MGGAC predicts that Tl2CdGeS4 (100) in I-42m (3.8-Å-thick slab) has a VBM depth below vacuum of 6.08 eV. DFT (PBEsol) gives the (100) surface of RaAgPoF in P4/nmm (7.0 Å film) a surface energy σ of 0.41 J/m². r2SCAN meta-GGA gives Ge replacing P (Ge_P) (site 2 of 4) in In5AlP4Sb2 in P1 (1-in-8 replacement) a ΔE_sub of 1.37 eV. r2SCAN meta-GGA predicts that O replacing N (O_N) in Ba3CrN3 in P6_3/m (1-in-12 replacement) has a lattice parameter a of 8.299 Å, a lattice parameter c of 5.459 Å, a mean nearest-neighbor distance d_NN of the dopant site of 1.866 Å and an atomic volume change ΔΩ/Ω_0 of -0.878 %. MACE-MPA-0 (machine-learned potential) gives Ni3Au2In2 in R-3m a G_VRH of 25.63 GPa, a Hill Young's modulus E_H of 71.48 GPa, a single-crystal elastic constant C11 of 166.9 GPa, a single-crystal elastic constant C12 of 119.2 GPa, a single-crystal elastic constant C13 of 73.00 GPa and a single-crystal elastic constant C33 of 161.3 GPa. HSE06 hybrid DFT gives Sr2MgIr4Sb3 in P-4m2 a density of states within about 0.4 eV of the Fermi energy of 0.393 states/eV per atom. AM05 gives the (010) surface of LaCoC2 in Cc (13.5 Å film) a VBM depth below vacuum of 2.56 eV. HSE06 hybrid DFT predicts that Sc6AsS5 in C2/m has an E_form of -1.97 eV/atom. DFT (PBEsol) predicts that Ca2Cu in Pnma has an E_form of -0.08 eV/atom. PBEsol+DMFT predicts that a neutral vacancy on the Co sublattice (V_Co) (next to 7 Si) in Ru3Co5Si8 in R3 (cell size N_atoms = 32) has a largest persistent d-electron local moment in the paramagnet of 0.319 Bohr magnetons and a largest equal-time local magnetic moment of any d shell of 1.401 Bohr magnetons. HSE12s predicts that V5Mo7 (100) in C2/m (6.5-Å-thick slab) has a work function Φ of 4.77 eV. HSE06 hybrid DFT predicts that La5In3 (101) in I4/mcm (11.0-Å-thick slab) has a density of states within about 0.2 eV of the Fermi energy of 0.804 states/eV per atom. r2SCAN meta-GGA gives GaB4As5 (100) in Imm2 (6.9-Å-thick slab) a computed minimum direct band gap of 0.818 eV. HSE06 hybrid DFT predicts that a neutral B interstitial defect (B_i) in Ta3W2Mo3 in R-3m (relative to the pure elements, supercell of 32 atoms) (remark: doubtful: it includes the strain energy of another functional's geometry) has a formation energy E_f of 0.91 eV. r2SCAN meta-GGA gives a neutral vacancy on the Si sublattice (V_Si) (site 2 of 7) in Ir2Pt6GeSi7 in Pm (cell size N_atoms = 32) a mean outward displacement of first-shell atoms from the defect site of 0.001 Å and a maximum displacement of a host atom from its unrelaxed position of 0.119 Å. r2SCAN meta-GGA predicts that a neutral Zn-on-Ru antisite in TiRuZn in I4mm (27-atom cell, from the pure elements) has a formation energy E_f of 1.69 eV. optB88-vdW gives W5Mo3 in R32 (remark: doubtful: it includes the strain energy of another functional's geometry) an E_form of 0.09 eV/atom. HSE06+D3(BJ) predicts that In2Sb2Se3Te3 in P1 has a density of states within about 0.4 eV of the Fermi energy of 0.205 states/eV per atom. PET-OMat-S (machine-learned potential) predicts that La2PTe (11-20) in R3m (12.7-Å-thick slab) has a surface energy σ of 0.84 J/m². DFT (PBEsol) predicts that Cu replacing Zn (Cu_Zn) in Nb4ZnSnC2 in P-6m2 (1-in-4 replacement) has a density of states within about 0.4 eV of the Fermi energy of 0.496 states/eV per atom. r2SCAN+rVV10 predicts that Zn replacing Al (Zn_Al) (site 5 of 5) in Al5P4Sb in Cm (1-in-25 replacement) has a computed maximum bandgap in the neighbourhood of the Fermi energy of 0.535 eV and a computed HOMO-LUMO energy gap ΔE_HL of 0.000 eV. DFT-LDA gives SrIrIn2 (001) in Cmcm (4.0-Å-thick slab) a density of states within about 0.2 eV of the Fermi energy of 0.768 states/eV per atom. AM05 predicts that a neutral Al vacancy (site 2 of 2) in In3Ga3Al2P8 in P-4 (32-atom cell, from the pure elements) (remark: doubtful: it includes the strain energy of another functional's geometry) has a formation energy E_f of 4.65 eV. r2SCAN meta-GGA predicts that AlTiSiN (10-10) in P6_3mc (12.3-Å-thick slab) has a geometric slab thickness excluding atomic radii of 12.92 Å.